DFT results

Na2LiIrBr6 (P-3m1) was studied in PBEsol, where its lowest zone-center optical phonon frequency (negative if imaginary) equals -52.28 cm^-1, its mean electronic dielectric constant ε_∞ equals 3.468, its zero-frequency electronic refractive index (directional average) equals 1.862 and its extraordinary minus ordinary refractive index equals -0.065.
MoW3O6 (R3) was studied in PBEsol, where its v_t (polycrystal) equals 3.944 km s⁻¹ and its elastic Debye temperature θ_D equals 596.9 K.